Calculated properties

According to r²SCAN, CaCo3B2 [P6/mmm] has a lattice constant a of 5.167 Å, a unit-cell parameter c of 2.739 Å, a D_calc of 6.254 g/cm3 and a mean nearest-neighbour distance of 2.144 Å.
According to r2SCAN+D3(BJ), Ga₄Te₃Se [P3m1] (4.5 GPa) has a lattice constant a of 3.891 Å, a unit-cell parameter c of 15.75 Å, a D_calc of 5.955 g/cm3, a mean nearest-neighbour distance of 2.472 Å, a shortest Te–neighbor distance in the first coordination shell of 2.594 Å and a d_max from Te to its first coordination shell of 2.598 Å.
According to r2SCAN+rVV10, hexagonal BN (uniaxial strain ∥ [11̄00]: +0.75%) has a lattice constant a of 2.514 Å, a D_calc of 2.319 g/cm3, a mean nearest-neighbour distance of 1.446 Å, a shortest B–neighbor distance in the first coordination shell of 1.446 Å, a d_max from B to its first coordination shell of 1.452 Å and a mean lateral strain ε_lat of -0.086 %. In experiments on unstrained BN (graphite-like, P63/mmc), the density is 2.25 g/cm³ (crystal specific gravity). In experiments on unstrained BN (hexagonal, P63/mmc), a = 2.51, c = 6.69 Å (293 K).
According to r²SCAN, hexagonal La₂O₃ has a lattice constant a of 3.935 Å, a unit-cell parameter c of 6.126 Å, a D_calc of 6.585 g/cm3, a mean nearest-neighbour distance of 2.438 Å, a shortest La–neighbor distance in the first coordination shell of 2.366 Å and a d_max from La to its first coordination shell of 2.727 Å. Measurements on it find a = 3.945, c = 6.151 Å (hexagonal) and a density of 6.51 g/cm³ (theoretical full density).
At the r²SCAN level, Cu2GaAlO4 [Pmma] shows a lattice constant a of 11.36 Å, a unit-cell edge length b of 2.904 Å, a unit-cell parameter c of 5.044 Å, a D_calc of 5.743 g/cm3 and a mean nearest-neighbour distance of 1.876 Å.
At the r²SCAN level, GaCuO₂ [C2/m] shows a lattice constant a of 5.150 Å, a unit-cell edge length b of 2.974 Å, a unit-cell parameter c of 5.983 Å, a D_calc of 6.254 g/cm3, a mean nearest-neighbour distance of 1.890 Å and an average bond length from Ga to its 6 closest atoms of 1.992 Å. In the lab, GaCuO2 (R-3m) shows a density of 6.034 g/cm³ (X-ray).
According to r²SCAN, In₆GaAs₃Sb₄ [Cm] (4 GPa) has a lattice constant a of 18.93 Å, a unit-cell edge length b of 4.361 Å, a unit-cell parameter c of 10.64 Å, a D_calc of 5.984 g/cm3, a mean nearest-neighbour distance of 2.613 Å and a shortest As–neighbor distance in the first coordination shell of 2.430 Å.
At the PBEsol level, ZrNbSe4 [I-4m2] (-1% uniaxial strain along [001]) shows a lattice constant a of 5.180 Å, a unit-cell parameter c of 10.04 Å, a D_calc of 6.162 g/cm3, a mean nearest-neighbour distance of 2.593 Å, a shortest Nb–neighbor distance in the first coordination shell of 2.594 Å and a d_max from Nb to its first coordination shell of 2.609 Å.